{"formula": "Fm3̄m BaO(100) covered by F4̄3m ZnSe(100)", "xc": "r2SCAN+rVV10 with HSE06 band edges", "valence band discontinuity ΔEv (positive if higher in the film) [eV]": 0.890, "conduction band discontinuity ΔEc (positive if higher in the film) [eV]": 0.00461}
{"formula": "F4̄3m GaP(110) covered by Fd3̄m La₂Hf₂O₇(110)", "xc": "r2SCAN+rVV10 with HSE06 band edges", "valence band discontinuity ΔEv (positive if higher in the film) [eV]": -2.66, "conduction band discontinuity ΔEc (positive if higher in the film) [eV]": 1.04}